MAX-phase niobium gallium carbide by HSE -> volume 14 Å³/atom
LaTiTaO6 [P-31c] by GGA-PBEsol -> volume 13 Å³/atom